First-principles data

compound & space group & case & functional & remark & result \\
\hline
Ga3AlN4 & Cm & neutral N vacancy, site 2a at 0.44 0 0.77, N-rich & r2SCAN meta-GGA & - & formation energy E$_{f}$ 4.2 eV \\
GaZn$_{2}$PN$_{4}$ & I-4, No. 82 & V$_{Zn}$, 2c position, (x, y, z) = (0, 0.5, 0.25), μ$_{i}$ fixed by equilibrium with the crystal's decomposition products & r2SCAN with HSE06 band edges & further charges may be stable & formation energy with the Fermi level at midgap 3.32 eV \\
α-AlLiSi$_{2}$O$_{6}$ & - & Mg$_{Al}$ & r2SCAN with HSE06 band edges & further charges may be stable & E$_{ZPL}$ (electron capture, initial charge 0) 5.64 eV; lattice reorganization energy λ (e⁻ capture, initial q = 0) 1.56 eV; avg. phonon energy (e⁻ capture at q = 0) 83 meV; lower bound to the Huang-Rhys S factor for electron capture at a centre in charge state 0 18.7; classical NMP barrier (e⁻ capture, initial charge state 0) 2.65 eV; peak emission energy E$_{em}$ for electron capture at charge 0 (if radiative) 4.07 eV \\
beta-ZnP$_{2}$ & P2$_{1}$/c, No. 14 & Si$_{P}$, Wyckoff 4e, x = 0.08, y = 0.74, z = 0.89 & DD-RSH-CAM & - & emission linewidth at 300 K for hole capture by the -1 charge state 0.23 eV \\
GaScCu$_{2}$O$_{4}$ & P-3m1, No. 164 & Cu$_{Sc}$ & r2SCAN with HSE06 band edges & further charges may be stable & unpaired electron number in the q = 0 state 2; unpaired electron number in the q = -1 state 1; unpaired electron number in the q = -2 state 0.00 \\
TiAl3 & I4/mmm & dilute In solute & r2SCAN meta-GGA & it replaces Al & ΔH$_{sol}$ at saturation 0.41 eV; solute relaxation volume 6.6 Å³ per solute atom \\
zinc-blende GaP & - & interstitial Pd (Pd$_{i}$) diffusion, net charge 0 & r2SCAN meta-GGA & - & E$_{mig}$ for diffusion in three dimensions 0.40 eV \\
CdMg$_{3}$Te$_{4}$(001) slab & P-4m2, No. 115 & terminated by half a layer of Cd, with Te beneath & r2SCAN+rVV10 & - & surface energy per unit area 0.5 J m⁻² \\
Ga$_{2}$GeO$_{4}$ & Ama2, No. 40 & - & r2SCAN meta-GGA & - & energy above the convex hull 124 meV per atom; cohesion energy 4.75 eV per atom; density 4.46 g/cc \\
CeCo4B4-type Rh$_{4}$YB$_{4}$(100) slab & - & B-terminated, with half a layer of Rh and YRh$_{2}$B$_{2}$ beneath & r2SCAN meta-GGA & - & work function 4.2 eV \\
C$_{17}$H$_{17}$ClN$_{2}$O$_{3}$ & P-1, No. 2 & V$_{Cl}$ & DD-RSH-CAM & further charges may be stable & acceptor ionization energy (0/1-) 3.50 eV; acceptor level (0/1-) below E$_{c}$ 1.76 eV \\
BiSbS$_{3}$ & Pnma, No. 62 & V$_{Bi}$, in the growth limit that most favours this defect & r2SCAN+rVV10 with HSE06 band edges & - & defect formation energy at the valence band maximum (q = +3) -0.34 eV; defect formation energy at the valence band maximum (q = +2) 0.28 eV; defect formation energy at the valence band maximum (q = +1) 0.42 eV; defect formation energy at the valence band maximum (q = 0) 1.70 eV; defect formation energy at the valence band maximum (q = -1) 2.26 eV; defect formation energy at the valence band maximum (q = -2) 3.63 eV \\